Calculated properties

| Formula | System | Method | Remark | Length of the Ir–H bond [Å] | Shortest Ir-Ir bond distance [Å] | Longest Ir-Ir bond distance [Å] |
|---|---|---|---|---|---|---|
| Ir(111) (clean surface) | surface Ir atom (bonded to H and 9 Ir; level with the adsorbate-free surface's top heavy atom; one of 2 alike) beside reacted PH3 (split into PH2 (on Ir) and H (on Ir)), adsorbate coverage of 0.98 per nm² | r2SCAN+rVV10 | other products may be lower | 1.92 | 2.66 | 2.79 |